Compound & System & Method & Remark & ¹¹⁵In quadrupolar coupling constant C_Q [MHz] \\
\hline
InGaZnO4 (amorphous) & In atom (bonded to 5 O; 3.27 Å from the defect) at interstitial H (charge -1; as H on metal; nearest metals Ga at 1.6 Å, Ga at 2.1 Å, Zn at 3.3 Å, In at 3.3 Å and Ga at 3.3 Å) & HSE06 on r²SCAN geometries & such values missed their lab check, which had only other elements; a learned potential made the glass; usually not the lowest form at this charge & 298 \\